First-principles data

[PBEsol] Mg2Au4Sn (C2/m), Ag substituting for Au (next to 8 Au and 6 Mg), 1 in 24: energy of substitution = 0.1 eV
[r²SCAN-L] galena (PbS) (Fm3̄m), Ta replacing Pb, 1-in-16 replacement (remark: doubtful: it includes the strain energy of another functional's geometry): energy of substitution = 2.0 eV
[PBEsol] Ge₄SnSiN₈ (R3m): elastic stiffness coefficient c33 = 496.5 GPa, elastic stiffness coefficient c44 = 148.7 GPa, highest phonon frequency at q = 0 for the cell used in the calculation = 826.1 1/cm, energy of mixing ΔE_mix (reference states: Ge₂SiN₄ and Ge₂SnN₄, both in space group R3m) = 55.19 meV atom⁻¹, νH = 0.215, theoretical Vickers hardness (Hv, empirical model) = 24.48 GPa
[HISS] LaCu2GaGe (P4/nmm), (100) surface, 6.3 Å film (remark: doubtful): density of states within about 0.2 eV of the Fermi energy = 0.407 states/eV per atom
[BEEF-vdW] HfCoSi (Pnma): computed bandgap = 0.0 eV
[SOGGA] Ag₆ZnGa₅ (C2/m): density of states within about 0.4 eV of the Fermi energy = 0.325 states/eV per atom
[HSE06] PtAg₃ (R3̄m) (remark: doubtful: it includes the strain energy of another functional's geometry): heat of formation = 0.0 eV/atom
[PBEsol+DMFT] wolframite InTaO4 (P2/c), Nb substituting for Ta, 1 in 4: largest paramagnetic-state d-shell local moment at long times = 0.000 Bohr magnetons, maximum equal-time d-shell moment = 1.353 Bohr magnetons
[HSE06] tetragonal PbTiO3 (P4mm), Rh substituting for Pb, 1 in 8 (remark: doubtful): computed largest eigenvalue gap in the neighborhood of the Fermi level = 2.155 eV
[r2SCAN] Ge10Si3C3 (P3m1): density of states within about 0.4 eV of the Fermi energy = 0.130 states/eV per atom
[r2SCAN] Pt₇Ge (Fm3̄m), neutral Pt antisite on the Ge site, 32-atom cell, Ge-rich growth conditions: formation energy = 1.6 eV
[r²SCAN+D3(BJ)-ATM] MgZn₃Sn₂O₈ (C2/m), neutral Zn vacancy defect (6-fold site), 28-atom supercell: total spin moment per cell = 2 Bohr magnetons, highest spin moment of any atom = 0.238 Bohr magnetons
[PBEsol] (100)-oriented CoPt₂ surface (I4/mmm), 6.7 Å thin film: net magnetic moment μ = 0.9 μB/atom
[PBEsol] Pd2P (P31m), Zn substituting for Pd (11-fold site), 1 in 18: density of states within about 0.4 eV of the Fermi energy = 0.518 states/eV per atom
[HSE06] Mg₃ScPt₁₂ (P4/mmm), neutral Pt vacancy defect (site 2 of 5), 32-atom supercell: density of states within about 0.4 eV of the Fermi energy = 0.610 states/eV per atom
[r²SCAN+D3(BJ)] NiPSe₃ (R3̄), free-standing 2D crystal, 1L (remark: not the ground state): net magnetic moment μ = 0.4 μB/atom
[MS-B86bl] Ta₂W₂SSe₇ (P3m1), neutral interstitial S, 36-atom supercell: density of states within about 0.4 eV of the Fermi energy = 0.366 states/eV per atom
[MEAM (force field)] MnFe₂Ni₂ (R3̄m): average volume per atom = 12 Å³ per atom
[HSE06] TiNb₂Mo₅ (I4/mmm), Cr replacing Mo (next to 2 Mo, 4 Nb and 2 Ti), 5% Cr doping (remark: doubtful: the k-mesh, or the interpolation on it, may be too coarse): density of states within about 0.4 eV of the Fermi energy = 0.659 states/eV per atom
[r²SCAN+D3(BJ)] NbReS₄ (P1̄), free-standing 2D crystal, 1L: electron affinity (EA) = 5.9 eV
[r2SCAN] Mg2SbPO6 (Cmcm): electron effective mass m* = 0.88 m_0
[r2SCAN] (110)-oriented Sc₃HfCu₂ surface (P4/mmm), 4.5 Å thin film: mean nearest-neighbor separation = 2.627 Å, geometric slab thickness excluding atomic radii = 2.339 Å, shortest nearest-neighbor distance = 2.564 Å
[PET-OMAD-S (machine-learned potential)] Ti₂SbTe₂ (R3̄m), neutral Te vacancy defect, 35-atom supercell, referenced to the pure elements (remark: doubtful: it includes the strain energy of another functional's geometry): formation energy = 2.3 eV
[PBEsol+DMFT] Mn₄AlFeCo₂C₈ (C2): computed bandgap = 0.0 eV
[HSE06] Sc₄Zn₆SiGe (Fmm2) (remark: doubtful: the cell and its end members may not have kept one structure): energy of mixing ΔE_mix (reference states: Sc₂Zn₃Si and Sc₂Zn₃Ge, both in space group Fmmm) = 0.057 meV atom⁻¹
[HSE06] HfTi3Bi2P2 (P3m1), (11-20) surface, 9.2 Å film (remark: doubtful: it includes the strain energy of another functional's geometry): surface energy per unit area = 1.5 J/m2
[PBEsol] NiAu₅, thin (100)-oriented layer, ~13 Å thick ({100} of the parent tetragonal lattice), outermost Au replaced by Ag: work function Φ = 4.5 eV
[LDA] Sc₂NbSi₂ (P4/mbm), Zr replacing Sc, 1-in-12 replacement: density of states within about 0.4 eV of the Fermi energy = 0.814 states/eV per atom
[r2SCAN] AlInGa₁₀P₈As₄ (Cm): energy of mixing ΔE_mix (reference states: InGa₅P₄As₂ and AlGa₅P₄As₂, both in space group P3m1) = -1.871 meV atom⁻¹
[HSE06] (010)-oriented Cu₂InSeS₂ surface (Cc), 17.4 Å thin film: density of states within about 0.2 eV of the Fermi energy = 0.410 states/eV per atom
[r2SCAN] (112̄0)-oriented ZnInPS surface (R3m), 8.0 Å thin film: ionisation energy = 5.9 eV
[PBEsol] LiMnPt₂Sn₂ (P4̄m2): νH = 0.396, speed of sound (longitudinal, polycrystalline) = 3.656 km s⁻¹, shear sound speed (polycrystalline) = 1.518 km s⁻¹, Debye temperature derived from elastic moduli = 190.8 K